Calculations on an isolated system of one neutral fluorine atom and one neutral iridium atom (lowest state found, referenced to the free atoms) with scalar-relativistic CCSD(T) (remark: not checked against measurements) yield an interaction energy (0.2 Å apart) of 10766.7 eV, an interaction energy (0.3 Å apart) of 4272.9 eV, an interaction energy (0.35 Å apart) of 2844.1 eV, an interaction energy (0.4 Å apart) of 1969.0 eV, an interaction energy (0.45 Å apart) of 1405.2 eV and an interaction energy (0.5 Å apart) of 1020.7 eV.
Calculations on an Al atom (bonded to 12 Ti at 2.84 to 3.14 Å; 4.1 Å into the electrode from the electrode's outer plane) in a stack of amorphous HfO2 between Ti3AlC(001) electrodes with LAK ΔSCF on r2SCAN geometries (remark: atoms' shifts narrowly missed their lab check; one small model of the interface; the stack's own moments are left out; the frozen core made Al's shifts 12% off in test molecules) yield a core-level Al 2p binding-energy shift (relative to the mean line inside the electrode) of 0.00 eV.
With r²SCAN, we obtain for the nitrogen-on-oxygen substitutional defect in amorphous indium-gallium-zinc oxide (In:Ga:Zn molar ratio of 3:1:1) (site: O, original bonds: O–In 2.06 Å, O–In 2.06 Å, O–In 2.17 Å) (remark: a learned potential made the glass; not checked against measurements, and a related check on crystals missed; a single hole may be bound too weakly; one site in one model) a transition level below conduction band (+1/0) of 0.48 eV, a transition level below conduction band (0/-1) of 0.19 eV, a transition level above valence band (+1/0) of 0.72 eV and a transition level above valence band (0/-1) of 1.00 eV.
Calculations on an O atom (bonded to 4 Ga; to 3 Ga without the defect; 2.63 Å from the defect) at an O vacancy holding one H (charge -1; as H on metal; the missing O was bonded to 3 Ga; nearest metals Ga at 1.6 Å, Ga at 1.6 Å, Ga at 2.1 Å, Ga at 3.3 Å and Ga at 3.4 Å) in Ga2O3 with an amorphous structure with LAK on r2SCAN geometries (remark: such values missed their lab check; a learned potential made the glass; metals trap two of the electrons, and in HSE06 such forms are almost never as stable as charge +1) yield a quadrupole coupling C_Q of ¹⁷O of -3.02 MHz.
Calculations on an F atom (no bond to the surface; accepting 3 H bonds from N) of reacted ClF3 (split into ClF2 (with no bond to the surface) and F (on N)) on β-Si3N4 (0001) facet functionalized with NH2 at 6.0/nm² and NH at 6.0/nm² (adsorbate coverage of 0.67 per nm²) with PBEsol ΔSCF on r2SCAN+rVV10 geometries (remark: not checked against measurements; other products may be lower) yield a core-level F 1s binding-energy shift (relative to F bonded to Cl in gaseous ClF3, the mean over its unlike such atoms) of -5.50 eV.
Calculations on an isolated system of one neutral iodine atom and one neutral tantalum atom (b = 0 trajectory on the lowest electronic state found, as a function of relative translational energy) with scalar-relativistic PBE0 (remark: not checked against measurements; lacks spin-orbit coupling, which matters here) yield a distance of closest approach (at 1 eV) of 2.043 Å, a distance of closest approach (at 3 eV) of 1.962 Å, a distance of closest approach (at 10 eV) of 1.790 Å, a distance of closest approach (at 30 eV) of 1.565 Å, a distance of closest approach (at 100 eV) of 1.270 Å and a distance of closest approach (at 300 eV) of 1.002 Å.
With r2SCAN+rVV10//rev-vdW-DF2, we obtain for the decomposition of chemisorbed or physisorbed C2H6 to surface-bound C2H5 and H on Al/Co-terminated CoAl(110) (remark: the same calculation in rev-vdW-DF2 missed its lab check; the slab's lower magnetic state isn't used) an activation barrier from the adsorbed reactant of 0.51 eV and an energy of the transition state relative to the gas-phase reactant of 0.26 eV.
Calculations on C5H5* → cyclo[CCHCHCHCH]* + H* on Al/Ir-terminated IrAl(110) with r2SCAN+rVV10//rev-vdW-DF2 (remark: the same calculation in rev-vdW-DF2 missed its lab check) yield an activation barrier from the adsorbed reactant of 0.91 eV.
Calculations on gaseous GeCl3I (name: trichloroiodogermane) with ωB97M-V//ωB97X-D3(BJ) (remark: not checked against measurements) yield an adiabatic ionization energy of 9.82 eV and an adiabatic electron affinity of 2.27 eV.
Calculations on gaseous CF2=CFCH=CH2⁻ (doublet, anion of: 1,1,2-trifluoro-1,3-butadiene) with ωB97X-D3(BJ) yield a Hirshfeld spin population on the CH group of 0.04, a lowest Hirshfeld spin population on one C atom that bears no H of 0.15, a highest Hirshfeld spin population on one C atom that bears no H of 0.38, a lowest Hirshfeld spin population on one F atom of 0.01 and a highest Hirshfeld spin population on one F atom of 0.07.
With HSE06 on r2SCAN+rVV10 geometries, we obtain for antipolar orthorhombic (Pbca) ZrO2 with Ti on 6.25% of the cation sites (clamped to the polar phase's (001) plane at 0% biaxial strain, in its own lowest orientation, one quasi-random Zr30Ti2O64 cell) (remark: not checked against measurements) a calculated band gap (counting any defect levels) of 4.66 eV.
Calculations on gaseous GaCl2(dmp) (name: dichloro(3-dimethylaminopropyl)gallium) with ωB97X-D3(BJ) yield a Hirshfeld charge on the Ga atom of 0.40 e, a Hirshfeld charge on each Cl atom of -0.27 e and a Hirshfeld charge on the 3-dimethylaminopropyl ligand of 0.16 e.
Calculations on a parallel-stacked SnS2 (top)/GaS (bottom) bilayer in the AbbA BcA configuration (registry given bottom first, anions in caps, strained to a shared lattice constant a) with r2SCAN+rVV10 (remark: not checked against measurements) yield a valence band maximum relative to the vacuum above (at 0.24 of the way from Γ to K) of -6.375 eV, a share of the valence band maximum on layer 1 from the bottom of 93 %, a share of the valence band maximum on layer 2 from the bottom of 7 %, a conduction band minimum relative to the vacuum above (at M) of -5.101 eV, a share of the conduction band minimum on layer 1 from the bottom of 2 % and a share of the conduction band minimum on layer 2 from the bottom of 98 %.
With r2SCAN with a full core hole, we obtain for an O atom (neighbours Zn at 1.89 Å (which has 4 O), Zn at 1.94 Å (4 O), In at 2.08 Å (5 O)) in amorphous In-Ga-Zn oxide (In:Ga:Zn = 2:1:2) (defect-free, quenched sample 1, 1 eV broadening, energy scale calibrated to ZnO's measured peak) (remark: not checked against measurements; a learned potential made the glass) a peak cross-section of the O K-edge absorption (1st of 3 peaks) of 0.89 Mb, a peak cross-section of the O K-edge absorption (2nd of 3 peaks) of 0.90 Mb and a peak cross-section of the O K-edge absorption (3rd of 3 peaks) of 0.45 Mb.
With r2SCAN+rVV10, we obtain for 2L-PtS2 (antiparallel, AbC AcB → AbC BaC sliding) (under a normal load of 8 GPa, stacking sequence read from the bottom, uppercase = anion) (remark: not checked against measurements) a lattice constant (fixed at the lone layer's) of 3.527 Å, a change in the electrostatic potential step (vacuum above minus below) of -385.1 mV, a switchable 2D polarization (half the magnitude of the change in the vertical dipole per area) of 1.705 pC/m, a sliding barrier of 78.83 meV per unit cell, a sliding barrier per area of 7.316 meV/Å² and a peak interlayer shear stress of 1779 MPa.
Calculations on the etch step (*Si)2(*SiBr)SiBr + Br2(g) → (*Si)(*SiBr)SiBr2 + *SiBr (Br2 breaking the Si-Si back bond) on Br-terminated Si(100)-(2×1), one Br per dimer atom (surface area of 1.18 nm² per cell) with HSE06-D3(BJ)//r2SCAN+rVV10 with a ωB97M-V cluster correction (remark: not checked against measurements) yield an adsorption energy before reaction (negative if bound) of -0.26 eV and a reaction energy (from the separated reactants to the product) of -0.29 eV.
With HSE, we obtain for an iron atom occupying a gallium lattice site in InGaZnO4 (P2/m, no. 10) (Ga and Zn ordered in rows, charge 0, spin 5/2, about Cs symmetry, nucleus: O with 1 Ga at 1.87 Å, 2 Zn at 1.98 Å and 1 Fe at 2.17 Å, 2.17 Å from the atom with the most spin) (remark: the sign means little, as η is near 1) a quadrupole coupling eQVzz/h of ¹⁷O of -2.59 MHz and a field-gradient asymmetry η of 0.91.
Calculations on the reaction Si-CH3 + HF → Si-F + CH4 of one molecule with one Si-CH3 bond in hydrogenated amorphous silicon carbonitride (SiCN:H) with 39% H (modelled as Si36N22C28H54) (at one 1.87 Å bond picked as typical, with the attacked Si bonded to 2 N and 2 C, and the leaving C to 3 H and 1 Si at angles of 107°, 111° and 115° to the bond) with r2SCAN+rVV10 (remark: not checked against measurements; the glass is a bond-switching model) yield an energy of the molecule beside the bond before it reacts (relative to the free gas and the empty glass) of 0.28 eV.
Calculations on a free-standing 0.73 nm diameter [10-10] nanowire of TaN (P-6m2) (20 atoms per repeat, as Ta10N10, 300 K, current along the wire) with r²SCAN (remark: not checked against measurements; magnetic here, unlike the bulk, perhaps spuriously) yield a ballistic conductance (Fermi level shifted by -0.2 eV) of 1.39 G₀, a ballistic conductance (Fermi level shifted by -0.1 eV) of 0.664 G₀, a ballistic conductance (Fermi level shifted by +0.1 eV) of 0.422 G₀ and a ballistic conductance (Fermi level shifted by +0.2 eV) of 0.606 G₀.
Calculations on the reaction [C2F3O2]* + Hf(NMe2)4 → NMe2* + [C2F3O2]Hf(NMe2)3 (Hf(NMe2)4 = tetrakis(dimethylamido)hafnium) at a full inhibitor layer of CF3COOH (bound by CF3COOH + OH* → C2O2F3* + H2O; 3.4 per nm²) on amorphous SiO2 film surface with an areal OH density of 4.1/nm² (surface cell area 1.45 nm², p = 10 Pa) with transition-state theory on rev-vdW-DF2//r2SCAN+rVV10 (remark: not checked against measurements; a higher saddle may lie on the way; from a constrained structure, not a true saddle; one patch of a glass that a learned potential made; the slab has a lower form; with estimated vibrations) yield a Arrhenius activation energy of the reaction from the adsorbed state (250 °C) of 0.13 eV, a log10 of the rate constant of the reaction from the adsorbed state in s⁻¹ (250 °C) of 11.9 and a log10 of the reaction probability per collision (250 °C) of -7.9.
Calculations on a surface Mo atom (bonded to 10 Mo, and to S of the adsorbate; level with the adsorbate-free surface's top heavy atom; one of 2 alike) beside reacted MeSH (split into CH3S (on Mo) and H (on Mo)) on clean Mo(110) (adsorbate coverage of 0.89 per nm²) with RPBE ΔSCF on r2SCAN+rVV10 geometries (remark: its lab check passed, but had no case like this; other products may be lower) yield a core-level Mo 3d5/2 binding energy (from the Fermi level, calibrated to one measured line) of 227.71 eV and a core-level Mo 3d5/2 binding-energy shift (relative to the substrate's own line) of -0.19 eV.
Calculations on an isolated system of one neutral titanium atom and one neutral niobium atom (lowest electronic state located, positive if the negative end points away from Nb) with scalar-relativistic r2SCAN yield a dipole moment (0.25 Å apart) of 2.28 D, a dipole moment (0.3 Å apart) of 2.01 D, a dipole moment (0.35 Å apart) of 0.59 D, a dipole moment (0.4 Å apart) of -0.57 D, a dipole moment (0.45 Å apart) of -1.21 D and a dipole moment (0.5 Å apart) of -2.30 D.
With RPBE//rev-vdW-DF2, we obtain for CO on Si-terminated CoSi2(111) with 8.1 O atoms per nm² preadsorbed (in-plane cell area 1.12 nm²) (remark: the same calculation in rev-vdW-DF2 missed its lab check on clean surfaces; the surface itself rearranges; the layer rearranges into a lower form than its reference; the layer has a lower arrangement that the search missed; the search may have missed a lower arrangement of the layer; may include a further rebuilding of the surface) an adsorption energy (negative if bound) of -0.83 eV and a change in adsorption energy from the clean surface (positive if weaker) of 0.33 eV.
Calculations on HI on Si-terminated TaSi2(10-12) with rev-vdW-DF2 yield a I-H bond length within the adsorbate of 1.72 Å.
With r2SCAN+rVV10, we obtain for a C atom (bonded to 3 H and O) of intact adsorbed MeOH on bare Ge(100) slab with p(2×2) dimer buckling (adsorbate coverage of 0.78 per nm²) a bond length C-H of 1.09 Å, a bond length C-O of 1.45 Å and a height above the adsorbate-free surface's top heavy atom of 1.3 Å.
Calculations on the second transition state in the aqueous cleavage of the Si-N bond of SiH2(NH2)-NHSiH3 (a cluster model of hydrogen-rich nitride or polysilazane) by water (3 further explicit waters, in pure water, associative path; at this point: H transfer) with ωB97M-V/SMD//B3LYP-D4 yield a Si-N Wiberg bond order (bond to the leaving group) of 0.51, an intrinsic atomic orbital charge on the central Si of 1.28 e and an intrinsic atomic orbital charge on the leaving N of -1.03 e.
With r2SCAN+rVV10, we obtain for a 6-atom molybdenum nucleus on the clean α-Al2O3(0001) surface (lowest-energy structure found, unreacted with the surface) (remark: this method missed its lab check) a binding energy per atom against isolated adatoms (positive if bound) of 2.37 eV, an energy to detach one atom as an isolated adatom of 3.04 eV, an energy per atom relative to the bulk metal of 2.33 eV, a binding energy per atom against free atoms (positive if bound) of 3.65 eV, an energy to split into adsorbed clusters of 4 and 2 atoms of 3.40 eV and an energy to split into adsorbed clusters of 3 and 3 atoms of 3.49 eV.
Calculations on a freestanding ZrO2 membrane with (-101) faces and 12 cation layers, derived from the monoclinic P21/c polymorph (zero adsorbate coverage) with r2SCAN+rVV10 (remark: not checked against measurements) yield a mean cation Bader charge in cation layer 1 (counted from the surface, mean of both faces) of 2.59 e, a mean cation Bader charge in cation layer 2 (counted from the surface, mean of both faces) of 2.66 e, a mean cation Bader charge in cation layer 3 (counted from the surface, mean of both faces) of 2.67 e, a mean cation Bader charge in cation layer 4 (counted from the surface, mean of both faces) of 2.68 e, a mean cation Bader charge in cation layer 5 (counted from the surface, mean of both faces) of 2.67 e and a mean cation Bader charge in cation layer 6 (counted from the surface, mean of both faces) of 2.67 e.
Calculations on the transition state in the aqueous cleavage of the Ge-Si bond of GeH(GeH3)(SiH3)-SiH3 (a cluster model of SiGe) by HF (3 further explicit waters, etchant at 1 mol/L, direct path with no adduct; at this point: Ge-F forms, Ge-Si breaks and 3 H transfers) with ωB97M-V/SMD//B3LYP-D4 yield a Ge-Si Wiberg bond order (bond to the leaving group) of 0.12, an intrinsic atomic orbital charge on the central Ge of 0.52 e, an intrinsic atomic orbital charge on the leaving Si of -0.09 e and a Ge-F Wiberg bond order (forming bond) of 0.52.
With transition-state theory on optB88-vdW//r2SCAN+rVV10 (no better than guessing on published processes), we obtain for the initial uptake of MoO2Cl2 after the inhibitor butanal (100 Pa; a layer with a one-molecule gap in each cell wherever it stays) on uncovered Mo(110) compared with hydroxyl-covered monoclinic ZrO2(-111), bridging OH density 4.5 nm⁻² (precursor pressure of 10 Pa) (remark: r2SCAN+rVV10 missed its lab check on sticking probabilities; first steps on ideal surfaces, not a film's selectivity; this approach missed its lab check on selectivity; uptake on Mo(110) is rough; uptake on ZrO2 is rough) a log10 of the uptake rate on Mo(110) over that on ZrO2 (250 °C) of 0.0, a log10 of the uptake rate on Mo(110) over that on ZrO2 (400 °C) of 0.0 and a log10 of the uptake rate on Mo(110) over that on ZrO2 (550 °C) of -0.4.
With HSE06 on r2SCAN geometries, we obtain for an O atom (bonded to 1 In, 1 Ga and 1 Zn at 1.84 to 2.01 Å) in amorphous In-Ga-Zn oxide (In:Ga:Zn = 2:1:1) (defect-free, quenched sample 5) (remark: such values missed their lab check; a learned potential made the glass) a quadrupole coupling C_Q of ¹⁷O of 5.95 MHz.
Calculations on wurtzite-type Al0.67Sc0.33N with gallium substituted on 16.7% of the cation sites ((0001)-oriented film at +1% epitaxial strain, biaxial, one Al24Sc16Ga8N48 special quasirandom structure, uniform switching through the hexagonal layered (h-BN-type) phase) with r2SCAN+rVV10 yield a spontaneous polarization (half the charge switched along c) of 106.0 μC/cm², a mean travel of the anions relative to the cations of 1.018 Å and an effective charge of an anion over its travel of -3.06 e.